strontium iron tin oxide Sr3FeSn2O9 (P-3m1) by r2SCAN+U => calculated full band gap of the gapped spin channel 2.47 eV